Simulation summary

r2SCAN predicts that AgGaTeS in I2₁2₁2₁ (remark: signs depend on the cell's orientation) has a NLO coefficient d14 of -38.8 pm/V.
r2SCAN predicts that SD-Li₂PO₂N (remark: signs depend on the cell's orientation) has a NLO coefficient d32 of -0.68 pm/V, a NLO coefficient d31 of -0.35 pm/V and a NLO coefficient d33 of 0.33 pm/V.
r2SCAN gives AsPO₅ in P2₁2₁2₁ (remark: signs depend on the cell's orientation) a NLO coefficient d14 of 0.28 pm/V.
r2SCAN gives Ca₄Al₆CrO₁₆ in I4̄ (remark: signs depend on the cell's orientation) a NLO coefficient d31 of 0.93 pm/V and a NLO coefficient d14 of -0.15 pm/V.
r2SCAN predicts that CaLa₂B₁₀O₁₉ (lanthanum calcium borate) in C2 (remark: signs depend on the cell's orientation) has a NLO coefficient d16 of 1.24 pm/V, a NLO coefficient d22 of -0.84 pm/V, a NLO coefficient d23 of -0.37 pm/V and a NLO coefficient d14 of -0.05 pm/V.
r2SCAN gives HfZrO₄ (hafnium zirconate) in I4₁md (remark: signs depend on the cell's orientation) a NLO coefficient d33 of 0.05 pm/V and a NLO coefficient d31 of 0.03 pm/V.
r2SCAN predicts that CHKN2 in P212121 (remark: signs depend on the cell's orientation) has a NLO coefficient d14 of 0.21 pm/V.
r2SCAN predicts that SeF in P1 (remark: signs depend on the cell's orientation) has a NLO coefficient d16 of -20.3 pm/V, a NLO coefficient d11 of -19.5 pm/V, a NLO coefficient d31 of 18.5 pm/V, a NLO coefficient d12 of -18.0 pm/V, a NLO coefficient d33 of 11.1 pm/V and a NLO coefficient d13 of -4.94 pm/V.